First-principles data

compound	system	method	remark	log10 of the net rate per site in s⁻¹ at 150 °C, ignoring competing reactions	log10 of the net rate per site in s⁻¹ at 250 °C, ignoring competing reactions	log10 of the net rate per site in s⁻¹ at 350 °C, ignoring competing reactions	log10 of the net rate per site in s⁻¹ at 450 °C, ignoring competing reactions
model SiOCH: methylated a-SiO₂, 2.8 Si-CH₃ nm⁻², 1.4 OH nm⁻²	reaction tBuCOOH → O2CtBu* + H* (by O-H scission, opening one of the surface's Si-O bonds; tBuCOOH = pivalic acid), 1.45 nm² surface unit cell, gas-phase pressure of 10 Pa	transition-state theory on ωB97M-V//r2SCAN+rVV10	r2SCAN+rVV10 missed its lab check on sticking probabilities; one patch of a glass that a learned potential made; the product can fall back, so it assumes a further step that takes 1 s; the slab may have a lower form; with estimated vibrations	-5.9	-7.5	-8.6	-9.4